Calculated properties

## ferroelectric orthorhombic HfO$_{2}$, biaxially strained by +2.4% in the (001) plane
DFT (PBEsol) results
directionally averaged hole effective mass (harmonic mean): 1.892 m_e
mean in-plane normal stress in the tension-positive convention: 10.22 GPa

## tin indium telluride (SnIn$_{2}$Te$_{4}$) in I$\bar{4}$m2
PET-OMAD-S (machine-learned potential) results
minimum optical phonon frequency ω$_{min}$ at the Γ point (imaginary modes negative): -41.68 1/cm

## LiCa$_{2}$Mg intermetallic in Fm$\bar{3}$m, (001)-plane biaxial strain: -1.5%, cell clamped out of plane
DFT (PBEsol) results
mean density of states in a window of roughly ±0.2 eV centred on E$_{F}$: 1.091 states/eV per atom
average band velocity magnitude at E$_{F}$: 4.323 10⁵ m/s

## hafnium chromium nitride (Hf$_{2}$CrN$_{3}$) in I4/mmm
PET-OMat-S (machine-learned potential) results
polycrystalline shear modulus in the Voigt-Reuss-Hill approximation: 130.6 GPa
isotropic Young's modulus in the Voigt–Reuss–Hill (VRH) scheme: 331.0 GPa
stiffness matrix element C11: 441.1 GPa
stiffness matrix element C12: 160.7 GPa
stiffness matrix element C13: 132.3 GPa
stiffness matrix element C33: 409.7 GPa

## LiHS in Ama2
DFT (PBEsol) results
ε(0): 5

## MnNiP in P-62m, +0.8% biaxial strain in the (0001) plane
DFT (PBE) results
mean density of states in a window of roughly ±0.2 eV centred on E$_{F}$: 0.673 states/eV per atom
spin polarisation near the Fermi level: -56.89 %
maximum atom-resolved spin moment: 2.340 μ_B
ΔE vs. the undeformed cell: 1.506 meV per atom
mean in-plane normal stress in the tension-positive convention: 2.237 GPa

## SnZnTe2 in P-6m2
rev-vdW-DF2 results
mass density: 4.845 g/cm3
nearest-neighbor distance averaged over all atoms: 2.763 Å
cell parameter a: 4.284 Å
c: 18.95 Å
mean first-shell distance at the Te site: 2.796 Å

## V2Nb3Ta2C7 in R3m, -1% uniaxial strain along [0001]
DFT (r2SCAN) results
mean transverse normal strain: 0.278 %

## rutile WO2 in P42/mnm
revPBE results
mean density of states in a window of roughly ±0.2 eV centred on E$_{F}$: 0.315 states/eV per atom

## SnGaSbTe$_{4}$, 2D form
DFT (PBE) results
nearest-neighbor distance averaged over all atoms: 2.995 Å
out-of-plane distance between the outermost atoms: 10.77 Å
cell parameter a: 4.284 Å
average Ga-site bond length (6 nearest neighbors): 2.960 Å

## SnSiO$_{4}$ in P2, biaxially strained by +1.6% in the (100) plane
MACE-MPA-0 (machine-learned potential) results
V/N: 15 Å³/atom

## InGaN2 in P3m1
PBE+D3(BJ) results
remark: without LO-TO splitting
highest Γ-point phonon frequency: 643 1/cm